First-principles data

CH3C(O)CHCHCHCH adsorbed on Pt(111) by rev-vdW-DF2 -> closest C(ads)–Pt(surf) contact 2.04 angstrom, maximum C-C bond length within the adsorbate 1.51 angstrom, C–O bond distance in the adsorbate 1.23 angstrom